Calculated properties

PET-MAD-S 1.6 (machine-learned potential) run on IrAlF6 (R-3) finished: minimum optical phonon frequency ω_min at the Γ point (imaginary modes negative) = 165.2 1/cm
OFR2 run on tetragonal Mg6MnFeO8 (P4/mmm, No. 123) finished: density of states N(E) averaged over approximately EF ± 0.4 eV = 0.201 states/eV per atom, spin polarisation of the electronic states near the Fermi level = 95.43 %, maximum local spin moment = 4.341 μB
r2SCAN meta-GGA run on tetragonal Sc3ZrPd12 (P4/mmm, No. 123) finished: a = 3.980 angstrom, c = 15.92 angstrom
DFT (PBEsol) run on rock-salt SrS (Fm-3m), (110) surface, 4.2 Å film finished: γ_surf = 0.75 J m⁻²
HISS run on Hg3Zn2SeTe4 (Imm2), (010) surface, 6.6 Å film finished: theoretical VBM–CBM gap = 1.82 eV
r2SCAN meta-GGA run on tetragonal Np2Pt2In (P4/mbm, No. 127) finished: magnetic moment per atom = 1.49 μ_B/atom
r2SCAN+rVV10 run on tetragonal ZrTiNbN3 (I4mm, No. 107), neutral Nb monovacancy (V_Nb), 30-atom cell, from the pure elements (remark: doubtful: it includes the strain energy of another functional's geometry) finished: energy of formation = 0.81 eV
DFT (PBEsol) run on tetragonal KAgF4 (I4/mcm, No. 140), substitutional Hg on the Ag site (Hg_Ag), 1 in 4 finished: net spin magnetisation per cell = 1 μB, maximum local spin moment = 0.340 μB
DD-r2SCANH run on triclinic Ga2Al2NP3 (P1, No. 1) finished: theoretical largest gap near EF = 1.290 eV, theoretical energy gap between occupied and unoccupied states = 1.290 eV
HSE06 hybrid DFT run on orthorhombic Na2PtS2(010) surface (Immm, No. 71), 13.2 Å film finished: valence band maximum below the vacuum level = 5.41 eV
HSE06 hybrid DFT run on tetragonal BeZnS2 (I-42d, No. 122) finished: volume per atom = 16.8 Å3/atom
r2SCAN meta-GGA run on tetragonal BaAuSn3(100) surface (I4mm, No. 107), 5.0 Å film finished: WF = 4.00 eV
DFT (PBEsol) run on monoclinic Ru2CuCo2 (Cm, No. 8) finished: a = 4.463 angstrom, lattice parameter b = 2.578 angstrom, c = 10.45 angstrom, density ρ = 10.71 g cm⁻³, nearest-neighbor distance averaged over all atoms = 2.509 angstrom, average distance d_avg from Cu to the 12 nearest atoms = 2.579 angstrom
DFT (PBEsol) run on monoclinic K2CN2(100) surface (C2/m, No. 12), 5.4 Å film finished: valence band maximum below the vacuum level = 2.67 eV
PET-OMat-S (machine-learned potential) run on orthorhombic AuIn(001) surface (Cmcm, No. 63), 8.5 Å film finished: γ_surf = 0.62 J m⁻²
r2SCAN meta-GGA run on orthorhombic Rb2MgHF3(100) surface (Immm, No. 71), 6.1 Å film finished: E_vac − E_CBM = 0.46 eV
r2SCAN+D3(BJ) run on monoclinic KOsOBr4 (C2/m, No. 12) finished: density of states N(E) averaged over approximately EF ± 0.2 eV = 0.526 states/eV per atom, spin polarisation of the electronic states near the Fermi level = -47.20 %, maximum local spin moment = 0.363 μB
optPBE-vdW run on NbC (P63/mmc), Ta substituting for Nb (site 1 of 2), 1 in 24 (remark: doubtful: it includes the strain energy of another functional's geometry) finished: substitution energy E_sub = 0.04 eV
r2SCAN+D3(BJ) run on InAlSb2 (Cm) finished: density of states N(E) averaged over approximately EF ± 0.2 eV = 0.396 states/eV per atom
rev-vdW-DF2 run on tetragonal AgH4WNS4 (I-4, No. 82), substitutional Se on the N site (Se_N), 1 in 4 finished: net spin magnetisation per cell = 0.998 μB, maximum local spin moment = 0.257 μB
r2SCAN+SOC run on tetragonal Ta3W4Mo(110) surface (P4/mmm, No. 123), 4.5 Å film (remark: doubtful: it includes the strain energy of another functional's geometry) finished: γ_surf = 3.21 J m⁻²
PBEsol+DMFT run on trigonal CoAl5(10-10) surface (P-3m1, No. 164), 4.9 Å film finished: theoretical VBM–CBM gap = 0.00 eV
r2SCAN meta-GGA run on monoclinic Y6N5F(010) surface (C2/m, No. 12), 10.3 Å film finished: WF = 2.97 eV
DFT (PBEsol) run on CdHg2Se3 (Cmc21) finished: bulk modulus B = 51 GPa